DFT results

Task: estimate the PBEsol (partly with r²SCAN force constants) + T-matrix and Boltzmann transport result for the Sn_Si defect in 3C-silicon carbide (neutral defects at 1e20 cm⁻³) (remark: the same calculation in r2SCAN missed its lab check; may not be converged in the phonon mesh; from a small supercell, whose images affect the defect strongly).
Answer: lattice thermal conductivity at 300 K (free paths limited by boundaries to 20 nm) 30.5 W/(m K), lattice thermal conductivity at 300 K (free paths limited by boundaries to 100 nm) 67.2 W/(m K) and lattice thermal conductivity at 300 K (free paths limited by boundaries to 1000 nm) 106 W/(m K)

Q: What does one-shot HSE06 on r²SCAN+rVV10 orbitals and geometries give for a free-standing (010) film of 6 cation layers cut from monoclinic (P21/c) ZrO2 (with 1 NH3 taken up on each face per 27 Å² cell) (remark: not checked against measurements; sensitive to the arrangement of H; the k-mesh can miss a band edge)?
A: The ionisation energy (mean of both faces) is 6.95 eV, the electron affinity (mean of both faces) is 1.90 eV and the calculated band gap (counting any surface states) is 5.05 eV.

Q: What does PBE0-D3(BJ)//ωB97X-D3(BJ) give for the gas-phase ion-pair formation e⁻ + TiCp(NH2)3 → Ti(NH2)3⁺ + Cp⁻ + e⁻ (remark: not checked against measurements)?
A: The thermochemical threshold energy at 0 K is 7.84 eV.

Q: What does LAK on r²SCAN geometries give for an O atom (bonded to 1 In and 2 Ga at 1.83 to 2.24 Å) in InGaZnO₄ in the amorphous phase (quenched structure 8, no defects) (remark: such values missed their lab check; a learned potential made the glass)?
A: The quadrupole coupling C_Q of ¹⁷O is 4.32 MHz.

Task: estimate the ωB97X-D3(BJ) result for gaseous Zn(NEt2)2⁻ (doublet, anion of: bis(diethylamido)zinc) (remark: the ion is at best metastable).
Answer: Zn-N distance (center to ligand) 1.957 Å and N-Zn-N angle 111 degrees

Q: What does ωB97M(2) with measured sublimation enthalpies give for the reaction Rh(acac)3(g) + 57/4 O2(g) → Rh(s) + 9 CO2(g) + 6 CO(g) + 21/2 H2O(g) (acac: acetylacetonate) (remark: the same calculation in ωB97M-V missed its lab check)?
A: The reaction enthalpy at 298 K is -57.24 eV.

Task: estimate the ωB97M-V/C-PCM//B3LYP-D4 result for the aqueous cleavage of the B-N bond of B(OH)2-NHB(NH2)2 (a cluster model of boron nitride) by HF with H3O⁺ (3 additional explicit water molecules, 1 M preassociated etchant, associative pathway) (remark: this method missed its lab check).
Answer: Gibbs energy barrier at 25 °C (largest rise from the reactants or any minimum reached first) 48.5 kJ/mol and log10 of the Eyring rate per bond in s⁻¹ (25 °C, 1 mol/L of preassociated etchant) 4.3

Q: What does optB88-vdW//rev-vdW-DF2 give for the dissociation of adsorbed SiH₃SiH₂SiH₂ into adsorbed SiH₂SiH₂ and SiH₃ on the Si-terminated (112) surface of tetragonal WSi₂ (remark: the same calculation in rev-vdW-DF2 missed its lab check)?
A: The activation barrier from the adsorbed reactant is 0.80 eV.

Task: estimate the DD-r²SCAN result for P on O's site in monoclinic HfO2 (P21/c) (on the O site with 3 Hf neighbours at a mean 2.08 Å, net spin 0 μB at charge +3 and 1 μB at charge +2, in a metastable form at charge +3) (remark: it has rearranged away from the named sites; one charge is never the lowest (negative U); the host also self-traps holes; such values missed their lab check).
Answer: vertical emission energy if radiative (hole capture at charge +2) 1.25 eV and vertical photoionization energy (hole release from charge +3) 5.02 eV

Q: What does harmonic transition-state theory on RPBE//rev-vdW-DF2 give for the reaction Ni(CH2CHCH2)(Cp)* → Ni(CH2CHCH)(Cp)* + H* on Al/Ni-terminated NiAl(110) precovered with 2.1 CH2CHCH2 per nm² (cell cross-section 0.94 nm^2) (remark: may be too fast, as any rise to the separated fragments isn't counted; the reactant is unbound in this method, so this means little)?
A: The log10 of the forward rate constant in s⁻¹ (200 °C) is -2.2, the log10 of the forward rate constant in s⁻¹ (300 °C) is 0.4 and the log10 of the forward rate constant in s⁻¹ (400 °C) is 2.2.

Task: estimate the r²SCAN ΔSCF on r²SCAN+rVV10 geometries result for a Si atom (in C3H7ClSi; bonded to C and Cl, and to O of the surface) of the adsorbed product of the step O-Si(nPr)Cl2* + H → O-Si(nPr)Cl* + HCl (earlier: Si(nPr)Cl3 binds at O-H and loses Cl as HCl) on (101) face of alpha-cristobalite SiO₂ carrying 4.9 hydroxyls per square nanometre as single silanols (coverage 0.61 × 10¹⁴ cm⁻²) (remark: its lab check passed, but had no case like this; the product may have lower forms).
Answer: core-level Si 2p3/2 binding energy (from the vacuum level of the adsorbate-free surface, calibrated to one measured line) 107.70 eV, core-level Si 2p3/2 binding-energy shift (relative to the substrate's own line) -0.95 eV, initial-state part of the Si 2p3/2 shift (relative to the substrate's own line) -0.51 eV and final-state (screening) part of the Si 2p3/2 shift (relative to the substrate's own line) -0.44 eV

Q: What does B3LYP-D4/C-PCM give for the first transition state in the aqueous oxidation of the Si-H bond of Si-H on the dimer of a nine-atom cage cut from Si(100) and capped with H (a cluster model of silicon) by HO2⁻ (3 further explicit waters, etchant at 1 mol/L, multistep oxidation; at this point: Si-O forms)?
A: The Si-H distance (bond to the leaving group) is 1.485 Å, the magnitude of the imaginary frequency is 86 cm-1, the Si-O distance (forming bond) is 2.327 Å and the angle between the forming bond and the bond to the leaving group is 79 degrees.

Task: estimate the harmonic transition-state theory on r²SCAN+rVV10//rev-vdW-DF2 result for the reaction IrO(cod)* → IrO* + cod* on Ir(211) (cod: 1,5-cyclooctadiene) (remark: the same calculation in rev-vdW-DF2 missed its lab check on barriers).
Answer: log10 of the forward rate constant in s⁻¹ (200 °C) 2.8, log10 of the forward rate constant in s⁻¹ (300 °C) 4.7, log10 of the forward rate constant in s⁻¹ (400 °C) 6.1 and log10 of the backward rate constant in s⁻¹ (300 °C, per site at unit coverages) -1.5

Q: What does r²SCAN-D4/SMD//B3LYP-D4 give for NH₂O⁻-induced Si–H bond rupture in Si(SiH₃)₃-H (a molecular model of silicon) in aqueous media (associative pathway, 3 additional explicit waters, etchant concentration 1 mol/L) (remark: this method missed its lab check; the change with temperature is unreliable)?
A: The log10 of the Eyring rate per bond in s⁻¹ (80 °C, 1 mol/L of etchant) is 1.1.

Q: What does r²SCAN-D4//ωB97X-D3(BJ) give for the loss of H⁻ from TaO₂H on gas-phase electron attachment to leave neutral TaO₂ (remark: not checked against measurements)?
A: The thermochemical threshold energy at 0 K is 2.26 eV.

Q: What does HSE06 hybrid DFT give for vacant O site near the boundary between non-crystalline HfO₂ and non-crystalline InGa₃Zn₂O₈ (a-InGa₃Zn₂O₈ side, 4.1 Å from interface 1, local coordination 1 Ga + 2 In) (remark: one site in one model; a metastable level; the glass itself may hold the carrier; this method missed its lab check; includes rebonding)?
A: The vertical level above valence band of amorphous InGa3Zn2O8 (charge +1 to 0) is 3.61 eV, the relaxation energy after the vertical transition (charge +1 to 0) is 0.86 eV, the vertical level above valence band of amorphous InGa3Zn2O8 (charge 0 to +1) is 1.19 eV, the relaxation energy after the vertical transition (charge 0 to +1) is 1.55 eV and the mass-weighted displacement ΔQ between the charge states (+1/0) is 12.1 amu^½ Å.

Q: What does PBE0-D3(BJ) give for gaseous cyclo[C(CCH2)CHCHCHCH]?
A: The dipole moment is 1.07 D, the HOMO energy is -6.38 eV, the calculated HOMO-LUMO gap is 4.61 eV, the zero-point energy is 269.4 kJ/mol and the standard entropy at 298 K is 316 J/(mol K).

Task: estimate the LAK on r²SCAN geometries result for an O atom (bonded to 1 In and 3 Zn; 3.46 Å from the defect) at an O vacancy holding one H (charge -1; as H on metal; the missing O was bonded to 2 In and 2 Zn; nearest metals Zn at 1.9 Å, Zn at 2.0 Å, In at 2.2 Å, In at 2.4 Å and Zn at 3.3 Å) in amorphous In-Zn-O with In:Zn = 1:2 (remark: such values missed their lab check; a learned potential made the glass; it may ionize in a larger cell; metals trap two of the electrons, and in HSE06 such forms are almost never as stable as charge +1; the sign means little, as η is near 1).
Answer: quadrupole coupling C_Q of ¹⁷O 1.51 MHz

Q: What does ωB97M-V without VV10//ωB97X-D3(BJ) give for gaseous WOF4(OMe2) (name: (dimethyl ether)tetrafluorooxotungsten) (remark: not checked against measurements)?
A: The mean static electronic polarizability is 11.2 Å³.

Q: What does rev-vdW-DF2 give for SiCl3CH2CHCH2 adsorbed on Co/Si-terminated CoSi2(110) (remark: this method missed its lab check)?
A: The adsorption energy (negative if bound) is -1.39 eV and the formation energy (against CH4(g), SiH4(g), HCl(g) and H2(g)) is -0.96 eV.

Task: estimate the CCSD(T)//ωB97X-D3(BJ) result for the dissociation of GeH₂(NH₂)₂ into GeH(NH₂)₂ and H in the gas phase (remark: not checked against measurements).
Answer: bond dissociation energy at 0 K 3.51 eV

Q: What does RPBE + defect scattering theory give for off-center O on Mo's site in Mo (Im-3m)?
A: The residual resistivity in the dilute limit is 8.52 μΩ cm per at.%.

Q: What does HSE06 + Boltzmann transport with a constant relaxation time give for Li₃Pb (Fm-3m) (r2SCAN-relaxed structure) (remark: the same calculation in r2SCAN missed its lab check on Hall coefficients for a constant mean free path)?
A: The ordinary weak-field Hall coefficient at 295 K (negative if electron-like) is 2.30 ×10⁻¹⁰ m³/C.

Task: estimate the PBE0-D3(BJ)/SMD//B3LYP-D4 result for HF₂⁻-mediated Si–N bond scission in the SiCN model cluster Si(OH)₃-NHCH₃ in water (associative pathway, 3 additional explicit waters, etchant concentration 1 mol/L) (remark: this method missed its lab check; ωB97M-V's Si-N barriers are far below those from measured etch rates).
Answer: Gibbs energy barrier at 25 °C (largest rise from the reactants or any minimum reached first) 33.0 kJ/mol and log10 of the Eyring rate per bond in s⁻¹ (25 °C, 1 mol/L of etchant) 7.0